Computed values

We ran harmonic transition-state theory on optB88-vdW//rev-vdW-DF2 on the elementary step *Co(tmeda)Cl₂ + *AlH₂ → *Co(tmeda)Cl + *AlH₂Cl on CoAl(110) (Al/Co-terminated) (tmeda: tetramethylethylenediamine) (remark: the same calculation in rev-vdW-DF2 missed its lab check on barriers; only an estimate, as no saddle converged; further bonds break past the saddle) and found that its common logarithm of the rate constant of the forward reaction in s⁻¹ per site, at 200 °C and unit coverages is 4.8, its common logarithm of the rate constant of the forward reaction in s⁻¹ per site, at 300 °C and unit coverages is 6.2, its common logarithm of the rate constant of the forward reaction in s⁻¹ per site, at 400 °C and unit coverages is 7.2 and its log10 of the reverse reaction rate per site in s⁻¹ at unit coverages and 300 °C is -6.6.
We ran transition-state theory on rev-vdW-DF2//r2SCAN+rVV10 on the reaction [C4H9O3P]H* + MoO2Cl2 → [C4H9O3P]MoO2Cl* + HCl at a full inhibitor layer of butylphosphonic acid (bound by BuPO3H2 + OH* → PC4H10O3* + H2O; 3.4 per nm²), less one molecule per cell, on amorphous SiO₂ with 4.1 OH/nm² (at a gas pressure of 10 Pa, in a 1.45 nm² simulation cell) (remark: not checked against measurements; a chelated product may be lower; one patch of a glass that a learned potential made; the slab has a lower form; with estimated vibrations) and found that its Arrhenius activation energy for desorption of the gaseous product at 400 °C is 0.30 eV and its decadic logarithm of the rate constant for release of the gaseous product from the surface in s⁻¹ at 400 °C is 12.8.
When cation-codoped polar orthorhombic ZrO₂ containing La (6.25% of cation sites) and Nb (6.25% of cation sites) (fully relaxed (zero stress), one Zr₂₈La₂Nb₂O₆₄ SQS realization, single ferroelectric domain, Voigt axes 1 ∥ long lattice vector and 3 ∥ P counted from fluorite) is calculated with DFT-PBEsol (remark: not checked against measurements), the piezoelectric tensor component e33 is -1.83 C/m², the piezoelectric tensor component e31 is -1.92 C/m², the piezoelectric tensor component e32 is -1.83 C/m², the piezoelectric tensor component e15 is -0.29 C/m² and the piezoelectric tensor component e24 is 0.85 C/m².
We ran r2SCAN+rVV10 on the reaction Mo(MeCp)(CO)2(NO) → Mo(MeCp)(CO)2* + NO* (Mo(MeCp)(CO)2(NO) = dicarbonyl(methylcyclopentadienyl)(nitrosyl)molybdenum) on clean cobalt (0001) surface (0.84 nm² surface unit cell) (remark: not checked against measurements; other bonds change too) and found that its ΔE, separated reactants → adsorbed products is -3.21 eV.
We ran HSE06 (relaxed in HSE06) on an interstitial O₂ molecule in a-InGaZnO of composition In:Ga:Zn = 1:3:6 (site: beside a void, form at q = 0: triplet O₂, metal bonds: none on either O) (remark: a learned potential made the glass; not checked against measurements, and a related check on crystals missed; one site in one model; includes a lasting rearrangement of the glass) and found that its Ec − ε(0/−2) is 1.37 eV and its Ec − ε(−1/−2) is 1.61 eV.
We ran RPBE ΔSCF on r2SCAN+rVV10 geometries on an F atom (in HF, which has no bond to the surface; bonded to H; donating an H bond to O) of reacted hexafluorobutadiene (split into C4HF5 (with H from the slab, with no bond to the surface) and HF (with H from the slab, with no bond to the surface)) on TiN(111), with a full layer of O in the places of the next N, and H on one O in three (coverage 1.08 per nm²) (remark: not checked against measurements; an idealized termination; other products may be lower) and found that its F 1s core-electron binding energy (CEBE) shift vs. isolated C₄F₆ (F attached to C, 1.35 Å from the adjacent heavy atom), with the work function of the surface without adsorbate added is -4.77 eV.
We ran DFT-r2SCAN on SiGe (space group F-43m) doped with 3.7×10²⁰ cm⁻³ Bi occupying 1.56% of the Ge sublattice (ordered alloy phase, periodic dopants in the neutral charge state, undoped r2SCAN lattice vectors, spin-orbit effects omitted) (remark: not checked against measurements) and found that its Ec(L) − E_CBM in the undoped host is 0.421 eV and its doping-induced change in the conduction valley offset EL − Ec is -0.001 eV.
We ran transition-state theory on r2SCAN+rVV10 on the reaction O-H* + Hf(NMe2)4 → O-Hf(NMe2)3* + HNMe2 (Hf(NMe2)4 = tetrakis(dimethylamido)hafnium) at a full inhibitor layer of ethanol (bound by EtOH + OH* → C2H5O* + H2O; 3.4 per nm²), less one molecule per cell, on amorphous MoO₃ with 4.1 OH/nm² (model of the native oxide on Mo) (at a gas pressure of 10 Pa, in a 1.46 nm² simulation cell) (remark: not checked against measurements; a structure isn't fully relaxed; from a constrained structure, not a true saddle; may be too low, as electrons probably enter the slab's coarsely sampled conduction band; one patch of a glass that a learned potential made; the true top may be higher; with estimated vibrations) and found that its Arrhenius activation energy referenced to the adsorbed state at 250 °C is 0.14 eV, its log10(ν / s⁻¹) of the reaction out of the adsorbed state at 250 °C is 13.1, its decadic logarithm of the rate coefficient in s⁻¹ for reaction out of the adsorbed state at 250 °C is 11.8, its log10 of the back-reaction rate constant in s⁻¹ at 250 °C is 6.0 and its log10 of the reactive sticking coefficient at 250 °C is 0.0.
When the dissociative attachment process e + NH₂OH → H + HONH⁻ in the gas phase (parent molecule: hydroxylamine) is calculated with PBE0-D3(BJ)//ωB97X-D3(BJ) (remark: not checked against measurements), the 0 K thermochemical limit for the reaction is 3.59 eV.
When the gas-phase dissociation MoOI2 → MoI2 + O is calculated with B2GP-PLYP-D3(BJ)//ωB97X-D3(BJ) (remark: not checked against measurements), the bond dissociation energy at 0 K is 6.86 eV.
We ran HSE06 on r2SCAN+rVV10 geometries on layered hexagonal Al₀.₇₅Sc₀.₂₅N alloyed with Y (16.7% of the cation sublattice), flat layers imposed (on a wurtzite-phase (0001) template at +3% epitaxial strain, single quasirandom Al₂₈Sc₁₂Y₈N₄₈ supercell) (remark: this method missed its lab check) and found that its calculated VBM–CBM gap (counting any defect levels) is 2.42 eV.
When the gas-phase reaction Rh(MeCp)(chd) → Rh(cyclo[CH2CHCHCHCHCH]) + cyclo[C(CH3)CHCH2CHCH] (chd: 1,3-cyclohexadiene) is calculated with rev-vdW-DF2//PBE0-D3(BJ) (remark: not checked against measurements; a ground state's spin is unsure), the reaction enthalpy ΔrH at T = 298 K is 338.9 kJ mol⁻¹.
We ran HISS on interstitial O in 4H-SiC (space group P63mc) (net spin 1 μB at charge -1 and 0 μB at charge -2, in a metastable form at charge -1) (remark: one charge is never the lowest (negative U); such values missed their lab check) and found that its spectral width of the emission at T = 0 K (h⁺ capture, initial q = -2) is 0.28 eV.
We ran ωB97M-V//ωB97X-D3(BJ) on the gas-phase dissociative ionization e⁻ + InBr3(thf) → InBr3 + THF⁺ + 2 e⁻ (thf: tetrahydrofuran) (remark: not checked against measurements) and found that its 0 K thermochemical limit for the reaction is 10.35 eV.
When V_Al in α-Al₂O₃ (space group #167) (+1 charge state, S = 1, near-C1 symmetry) is calculated with PBEsol on HSE06 geometries (remark: the state is in doubt), the total aluminum spin population is -0.01 electrons and the total oxygen spin population is 2.01 electrons.
We ran HSE06//r2SCAN+rVV10 on initially bare monoclinic ZrO2(-111), after adsorbing 5.3 HF per nm² (1.33 nm² cell) (remark: a rebuilt layer, which a real surface needn't reach) and found that its change in vacuum level on surface modification, aligned to the potential in the slab interior is 0.08 eV.
We ran rev-vdW-DF2 on the bond scission of adsorbed CH₃CHCH that gives CH₃CCH* and H* on molybdenum (110) (remark: this method missed its lab check; no saddle, as the path falls straight to the products; the top lies below the separated reactants or products) and found that its maximum energy along the proposed reaction path, relative to the adsorbed reactant is -0.05 eV.
When anatase TiO₂ co-doped with 1 Sr and 2 Ta on Ti sites per 8 formula units (energetically preferred among sampled configurations, mechanically free, P1 structure, axes a ≤ b of the anatase parent cell) is calculated with PBEsol on r2SCAN+rVV10 geometries (remark: this method missed its lab check), the ε∞ along a is 5.69, the high-frequency relative permittivity ε∞ in the b direction is 5.70 and the optical permittivity ε∞ along c is 5.27.
We ran rev-vdW-DF2 on the band of the bend of SiH bonded to three Si (2 modes per cell) at the reacting site after the step SnH4(g) → SnH3* + H* (at the two atoms of one dimer (bare Si and bare Si)) on clean Si(001)-2×1 (2.4 nm² cell) (remark: not checked against measurements; the product may have lower forms) and found that its integrated IR absorption intensity per cell, polarised along the surface normal is 2.0 km/mol.
When a surface Zn atom (bonded to 4 O; 1.9 Å below the adsorbate-free surface's top heavy atom) beside reacted SiCl4 (split into Cl3Si (on O) and Cl (on Ga)) on amorphous InGaZnO4 with 6.9 OH per nm² (coverage 0.86 per nm²) is calculated with HSE06 ΔSCF on r2SCAN+rVV10 geometries (remark: its lab check passed, but had no case like this; one small patch, and a learned potential made the glass; the surface is metastable, as it has a lower form; its calibration, in a metal, may not carry over; other products may be lower), the Zn 2p3/2 binding energy (referenced to the vacuum level of the adsorbate-free surface, calibrated to one measured line) is 1026.27 eV.
When Si₂H₆ on the bare iridium (111) surface (coverage 0.98 per nm², reacted: split into Si2H2 (on Ir) and 4 × H (on Ir), 4 Si-H bonds opened) is calculated with RPBE, the closest bonding distance of adsorbate Si to surface Ir is 2.29 angstrom.
We ran r2SCAN-D4//ωB97X-D3(BJ) on the gas-phase dissociative ionization e⁻ + GeF2(OH)2 → GeF(OH)2⁺ + F + 2 e⁻ (remark: not checked against measurements) and found that its 0 K thermochemical limit for the reaction is 13.80 eV.
When β-Ga2O3 (C2/m) with In on 8.33% of the Ga sites (3.2×10²¹ cm⁻³) (periodic array of neutral dopants, site beside 6 O, at the undoped r2SCAN lattice, no spin-orbit coupling) is calculated with TASK on r2SCAN geometries (remark: not checked against measurements), the VBM shift upon doping, with host-core alignment is -0.036 eV, the remaining spectral weight at the top of the valence band is 94 %, the In contribution to the valence band maximum is 0.8 %, the change in CBM energy due to doping, with the host atom cores as reference is 0.010 eV, the unfolded spectral weight of the conduction band minimum is 99 % and the In character at the bottom of the conduction band is 5.7 %.
When a shorted capacitor of wurtzite GaN (0001) between O-ended IrO2(101) electrodes (8 cation planes thick, rutile IrO2 strained to fit the film, single domain) is calculated with r2SCAN+rVV10 (remark: not checked against measurements; the electrode is strained by up to 5.6%; an interface reacted), the electric field across the film thickness (negative when opposing the polarisation) is 3.5 MV/cm.
We ran CCSD(T)//ωB97X-D3(BJ) on the gas-phase DI process e⁻ + MoBr(CO) → 2e⁻ + MoBr⁺ + CO (remark: not checked against measurements) and found that its 0 K thermochemical limit for the reaction is 9.48 eV.
When a free-standing (100) nanofilm (thickness 0.45 nm) of cubic AlIr (space group #221) (3-atomic-layer slab with two Al-terminated surfaces) is calculated with RPBE on rescaled r2SCAN geometries (remark: this method missed its lab check on elements' work functions), the work function is 4.30 eV.
We ran rev-vdW-DF2//r2SCAN+rVV10 on the reaction HfCl4 → HfCl3* + Cl* at a full inhibitor layer of butanethiol (bound by BuSH → C4H9S* + H*; 2.5 per nm²) on pristine (100) surface of TiC (1.21 nm² surface unit cell) (remark: not checked against measurements) and found that its ΔE, separated reactants → adsorbed products is -1.66 eV.
When an In atom (bonded to 5 O; 3.51 Å from the defect) at an O vacancy holding one H (charge +1; as H on metal; the missing O was bonded to 4 In; nearest metals In at 2.0 Å, In at 2.1 Å, In at 2.4 Å, In at 2.4 Å and In at 3.7 Å) in In₂O₃ in the amorphous phase is calculated with HSE06 on r2SCAN geometries (remark: such values missed their lab check, which had only other elements; a learned potential made the glass), the ¹¹⁵In nuclear quadrupole coupling constant (C_Q) is 284 MHz.
We ran PBE0-D3(BJ) on gaseous HfCp2(OH)2 and found that its total dipole moment is 1.17 D, its orbital energy of the HOMO is -6.63 eV, its calculated E_gap (HOMO-LUMO) is 6.38 eV, its ZPE is 512.7 kJ mol⁻¹, its standard molar entropy at 298 K is 475 J/(mol K) and its harmonic vibrational frequency of the most intense IR band is 818 cm^-1.
We ran rev-vdW-DF2//r2SCAN+rVV10 on the reaction C5H9O2* + H* → tBuCOOH at a full inhibitor layer of pivalic acid (bound by tBuCOOH + NH2* → C5H9O2* + NH3; 3.4 per nm²) on amorphous Si₃N₄ with 4.3×10¹⁴ cm⁻² NH₂ and 4.3×10¹⁴ cm⁻² NH (1.16 nm² surface unit cell) (remark: r2SCAN+rVV10 missed its lab check on layers' densities and losses; a higher saddle may lie on the way; its edge-sharing tetrahedra may be unusually reactive; one patch of a glass that a learned potential made; the slab has a lower form) and found that its energy barrier to reaction is 2.92 eV.
We ran r2SCAN with half a core hole on an O atom (neighbours Zn at 1.92 Å (which has 4 O), Zn at 1.95 Å (5 O), Zn at 1.98 Å (4 O), In at 2.09 Å (5 O)) in amorphous indium zinc oxide with an atomic In:Zn ratio of 1:1 (defect-free, melt-quenched sample 3, broadened by 1 eV, energy scale aligned to the experimental peak of ZnO) (remark: not checked against measurements; a learned potential made the glass) and found that its peak photoabsorption cross section in the single-peaked O K-edge spectrum is 1.28 Mb.
We ran PBE0-D3(BJ)/SMD//B3LYP-D4 on the reaction of HF with Si(OH)₃(OSiF₃) in water to give SiF₃(OH) and SiF(OH)₃ (undissociated species, c = 1 mol/L, pure H2O as implicit solvent only) (remark: checked against only a few measurements; the continuum hydrates HF too weakly) and found that its ΔG of reaction (25 °C) is -33.1 kJ mol⁻¹.